Q: What does MACE-MPA-0+D3(BJ) (machine-learned potential) give for Ca3SrO4 in C2/m, No. 12?
A: The Hill-averaged shear modulus GH is 75.08 GPa and the Hill Young's modulus EH is 183.1 GPa.

Q: What does PBE+D3 give for the (100) face of CuBiSeO in P4/nmm, No. 129 (5.9 Å thick film) (remark: doubtful: it includes the strain energy of another functional's geometry)?
A: The γ_surf is 0.82 J m⁻².